Calculated properties

Task: estimate the rigid-ion Morse (force field) result for MgZnO2 (P3m1) (-0.8% biaxial strain in the (0001) plane).
Answer: strain-induced change in total energy 0.748 meV atom⁻¹ and mean in-plane stress (negative in compression) -1.299 GPa

Q: What does GGA-PBEsol give for CdSiSb<sub>2</sub> (#123) (keeping the CuSiSb<sub>2</sub> lattice) (remark: doubtful)?
A: The mean Fermi velocity ⟨v<sub>F</sub>⟩ is 10.43 10⁵ m/s.